Simulation summary

SrNiIn (space group Pnma); DFT-r2SCAN; V/N 23.2 Å³/atom
SrAg2Sb2 (space group I4/mmm); r2SCAN+rVV10; strontium electric field gradient (Vzz) 1.03 ×10²¹ V/m²; η of the EFG at Sr 0.00; Sr quadrupolar coupling constant CQ (absolute value) 7.60 MHz; frequency of the uppermost Sr NQR line 1.27 MHz; silver electric field gradient (Vzz) -1.56 ×10²¹ V/m²; η of the EFG at Ag 0.00
Tl5IF8 (space group I-4); DFT-r2SCAN; calculated lowest direct energy gap with spin–orbit effects 3.07 eV
Zr3Co2RuGa3 (space group P-62m); DFT-r2SCAN; shortest Co–Ga bond length 2.58 Å; shortest Ru–Ga bond length 2.58 Å; shortest Zr–Co bond length 2.73 Å
TiV7 (space group R-3m); DFT-r2SCAN; bulk modulus K 124 GPa
Na3CdSbSe4 (space group P2_1/c); r2SCAN+rVV10; density of states effective mass for electrons 0.96 m0; electron effective density of states (Nc) at 300 K 2.3e+19 cm⁻³; energy separation between the two lowest conduction bands 0.00 eV; effective hole mass 1.7 m0; hole DOS mass mdh 3.4 m0; effective valence band density of states (300 K) 1.6e+20 cm⁻³
MgCr4S8 (space group R-3m); DFT-r2SCAN; ΔHf -0.98 eV/atom
Ba2NiRuGa6 (space group R-3m); DFT-r2SCAN; real part of the dielectric function at 633 nm 4.7; imaginary relative permittivity (2nk) at 633 nm 17